formula, space group, method, result
rhombohedral Ti₂PdC, "R3̄m, rhombohedral", r2SCAN, nearest neighbours (Ti–C) 2.11 Å; nearest neighbours (Ti–Pd) 2.77 Å
hexagonal Y₂RhAl₃, "P6₃/mmc, hexagonal", r2SCAN, absorption of a small sphere in water (400 to 700 nm) 15 μm²/μm³; absorption of a small sphere in water (700 to 1350 nm) 5.7 μm²/μm³